{"compound": "Br2 Ca3 Eu1 P2", "space_group": "Pm", "method": "PBEsol", "average distance between Eu and its 6 nearest neighbours [Å]": 3.003, "average distance between Ca and its 6 nearest neighbours [Å]": 2.982}